Simulation summary

With r²SCAN+rVV10, we obtain for K₂N₃ [Fdd2] a small-sphere absorption in water over the 400–700 nm range of 13 μm²/μm³ and a small-sphere absorption in water over the 700–1350 nm range of 30 μm²/μm³. Calculations on SrCoIrGe₂ [I4̄m2] with r2SCAN yield a K0 of 85 GPa. With r2SCAN, we obtain for SrLaCuSbO₆ [Pc] a splitting between the top valence band and the next same-spin band of 0.03 eV. With r2SCAN, we obtain for Cs₂BaZnF₆ [Fm3̄m] a DOS effective mass md* of the conduction band of 0.44 m_0, a CB effective density of states at room temperature of 7.4e+18 cm^-3, an energy difference between the first and second conduction bands of 1.18 eV, a valence-band hole effective mass of 2.0 m_0, a density of states effective mass of holes of 15 m_0 and an effective density of states for holes at room temperature of 1.4e+21 cm^-3.